Calculated properties

r2SCAN run on In4GaAsSb4 (space group Imm2), -1.6% biaxial strain in the (001) plane finished: mean atomic volume = 32.1 Å³/atom
PET-MAD-S 1.6 (machine-learned potential) run on SnPb4Se5 (space group R-3m, rhombohedral), +2.4% axial strain along [1-100] at fixed cross-section finished: strain energy E_s = 3.714 meV/atom, σ (uniaxial, tension positive) = 1.685 GPa
HSE06 run on Sr2ZrPt3Sb4 (space group P-4m2) finished: density of states N(E) averaged over approximately E_F ± 0.2 eV = 0.363 states/eV per atom
r2SCAN run on Cu2CoAl4 (space group P4/mmm, tetragonal) finished: computed band gap = 0.00 eV